First-principles data

## hexagonal chromium diboride in P6$_{3}$/mmc, neutral missing Cr atom (VCr), 48-atom simulation cell
r²SCAN results
average outward breathing displacement of the defect's nearest neighbours: -0.029 Å
maximum host-atom displacement Δr$_{max}$: 0.070 Å

## cubic TeTi$_{3}$ in Pm$\bar{3}$m, (111) face, 7.1 Å thick layer
GGA-PBEsol results
E$_{vac}$ − E$_{F}$: 3.94 eV

## orthorhombic O$_{5}$Sc$_{2}$Ti in Cmc2$_{1}$, Ca replacing Sc (CaSc) (site 1 of 2), sublattice concentration 1/12
HSE results
theoretical ε(lowest unoccupied) − ε(highest occupied): 2.606 eV
total spin magnetic moment of the cell: 1 Bohr magnetons
largest atomic spin magnetic moment: 0.503 Bohr magnetons

## La$_{3}$RhSe$_{2}$, (001) surface slab, ca. 9 Å thick, in the ordered crystal's own setting
BEEF-vdW results
E$_{vac}$ − E$_{F}$: 3.04 eV

## V4Al5Ga in P-1
r²SCAN results
formation energy per atom: -0.27 eV atom⁻¹

## monoclinic ordered Sr$_{0.5}$Ca$_{0.5}$I$_{2}$ in P2/m
HSE06+D3(BJ) results
theoretical widest gap in the density of states around E$_{F}$: 4.301 eV
theoretical ε(lowest unoccupied) − ε(highest occupied): 4.301 eV

## WP2 in C2/m, Sn substituting for W, 1 in 12
HSE results
remark: doubtful: it includes the strain energy of another functional's geometry
substitution energy: 4.50 eV

## ScFeAl2 in P4/mmm, neutral Al vacancy, 32-atom cell
r²SCAN results
remark: doubtful: it relaxed to a cell whose proportions differ from the given one's by over 8%
electronic density of states near the Fermi level (within about 0.4 eV): 0.529 states/eV per atom
spin polarization ratio near the Fermi energy: 3.00 %
total spin magnetic moment of the cell: 22.02 Bohr magnetons
largest atomic spin magnetic moment: 2.430 Bohr magnetons

## orthorhombic Ba$_{3}$HgMg$_{3}$N$_{3}$Sr$_{3}$Zn$_{2}$ in Pmmm
BEEF-vdW results
formation energy per atom: -0.36 eV atom⁻¹

## rhombohedral barium bismuth oxide, Au replacing Bi (AuBi) (site 2 of 2), sublattice concentration 1/6
TM results
remark: doubtful: it includes the strain energy of another functional's geometry
substitution energy: 3.25 eV

## tetragonal GaGeIr$_{2}$La in P4/nmm, (100) face, 12.6 Å thick layer
r2SCAN+D3(BJ) results
theoretical VBM–CBM gap: 0.00 eV

## rhombohedral C$_{4}$TaTi$_{7}$ in R3m
vdW-DF3-opt2 results
electronic density of states near the Fermi level (within about 0.4 eV): 0.592 states/eV per atom

## AgZnGaSe3 in Cm
SevenNet-0 (machine-learned potential) results
formation energy per atom: -0.53 eV atom⁻¹

## YMn2Al2C in P4/mmm
SCAN+rVV10 results
electronic density of states near the Fermi level (within about 0.4 eV): 0.412 states/eV per atom
spin polarization ratio near the Fermi energy: -17.14 %
largest atomic spin magnetic moment: 1.579 Bohr magnetons

## tetragonal InNb$_{3}$ in P4/mmm, (110) face, 12.0 Å thick layer
r²SCAN results
E$_{vac}$ − E$_{F}$: 4.65 eV

## triclinic CuSn$_{3}$Sr$_{3}$ in P$\bar{1}$, neutral missing Sn atom (VSn) (next to 3 Cu), 28-atom simulation cell
GGA-PBEsol results
electronic density of states near the Fermi level (within about 0.4 eV): 0.375 states/eV per atom

## Cd5ZnS2Te4 in P1, neutral S vacancy (next to 4 Cd), 24-atom cell, from the pure elements
BEEF-vdW results
remark: doubtful: it includes the strain energy of another functional's geometry
formation enthalpy: 2.17 eV

## tetragonal Hg$_{2}$I$_{4}$Rb$_{2}$Sn in I4/mmm, (101) face, 6.3 Å thick layer
GGA-PBEsol results
surface energy γ: 0.11 J/m²

## rhombohedral AuCoS$_{2}$ in R$\bar{3}$m
r²SCAN results
formation energy per atom: -0.46 eV atom⁻¹

## rhombohedral AlAs$_{4}$Ga$_{4}$Sb in R3m
SevenNet-l3i5 (machine-learned potential) results
wavenumber of the lowest-lying optical phonon at the Brillouin zone centre (negative if imaginary): 37.62 cm⁻¹

## Ba3RaF8 in Pm-3m
HSE results
cell volume per atom: 20.4 Å^3/atom

## orthorhombic Al$_{2}$GaP$_{3}$ in C222$_{1}$, (110) face, 15.5 Å thick layer
HSE results
valence band maximum below the vacuum level: 6.02 eV

## tetragonal yttrium selenide fluoride in P4/nmm, (101) face, 10.1 Å thick layer
HSE results
theoretical VBM–CBM gap: 2.61 eV

## monoclinic Mo$_{2}$Ta$_{5}$ in C2/m, (001) face, 21.5 Å thick layer
TASK results
theoretical VBM–CBM gap: 0.00 eV